First-principles data

Q: What does r²SCAN give for CaO (Fm-3m) (pure shear stress on the (111) plane in the [11-2] direction)?
A: The interatomic distance of the most elongated Ca-O neighbor pair at 0% applied shear strain is 2.396 Å, the interatomic distance of the most elongated Ca-O neighbor pair at 1.4% applied shear strain is 2.404 Å, the interatomic distance of the most elongated Ca-O neighbor pair at 3.5% applied shear strain is 2.416 Å, the interatomic distance of the most elongated Ca-O neighbor pair at 7% applied shear strain is 2.440 Å, the interatomic distance of the most elongated Ca-O neighbor pair at 10.5% applied shear strain is 2.465 Å and the interatomic distance of the most elongated Ca-O neighbor pair at 14% applied shear strain is 2.494 Å.